Calculated properties

| compound | space group | functional | relative total energy (C2/c phase taken as zero) [meV per atom] | hole effective mass m$_h$* harmonically averaged over directions [m0] |
|---|---|---|---|---|
| KAlTe2 | Cccm | DFT-r2SCAN | 32.47 | 1.013 |